DFT results

crystal	symmetry	case	theory	volume [Å³ per atom]
V5Ni	P2/m	+1.5% biaxial strain in the (001) plane	PET-OMat-S (machine-learned potential)	13